scandium sulfide (Sc₂S) in Pnma, wavelength: 633, thickness: 10 by r²SCAN => smallest principal plasma frequency ħω_p 0.90 eV, plasma frequency anisotropy ωp,mid/ωp,max along the principal axes 0.41, optical reflectivity at a wavelength of 633 nm 47 %, Q_LSP (−ε′/ε″) at 633 nm 0.00, lightness in CIE L*a*b* colour space 73, CIELAB red–green component -2
B2 nickel monoaluminide in Pm3̄m, wavelength: 555, thickness: 200 by PBEsol => smallest principal plasma frequency ħω_p 7.23 eV, plasma frequency anisotropy ωp,mid/ωp,max along the principal axes 1, optical reflectivity at a wavelength of 555 nm 40 %, Q_LSP (−ε′/ε″) at 555 nm 0.00, lightness in CIE L*a*b* colour space 69.7, CIELAB red–green component -5
ordered Hf₀.₂₅Ti₀.₇₅N in Cmmm by r²SCAN => smallest principal plasma frequency ħω_p 6.78 eV, plasma frequency anisotropy ωp,mid/ωp,max along the principal axes 0.98, planar-surface αs 22 %, daylight transmittance at a film thickness of 10 nm 70 %, Q_LSP (−ε′/ε″) at 633 nm 3.71, optical reflectivity at a wavelength of 633 nm 86 %
titanium nitride (Ti₄N₅) in I4/m, wavelength: 633, thickness: 10 by r²SCAN => smallest principal plasma frequency ħω_p 3.44 eV, plasma frequency anisotropy ωp,mid/ωp,max along the principal axes 0.90, spectral width of the transparent region above the lowest plasmon frequency 0.00 eV, optical reflectivity at a wavelength of 633 nm 39 %, Q_LSP (−ε′/ε″) at 633 nm 0.00, lightness in CIE L*a*b* colour space 69